First-principles data

compound	functional	remark	result
ZnO grown in a hydrogen ambient (10^−2 bar, 900 °C, anion share 1) with Li at a doping level of 10^15 cm⁻³	r2SCAN	hydrogen from H2 or its compound with the anion, whichever gives it the lower chemical potential	Fermi level at 300 K 0.291 eV; acceptor level 0.234 eV; log10 of the solubility per cm³ 20.76; supersaturation -1.93 eV
cubic phase of GaN grown with anion share 1 at 1200 °C and containing magnesium impurities at 10^17.9 per cm³	r2SCAN	-	Fermi level at 300 K 0.140 eV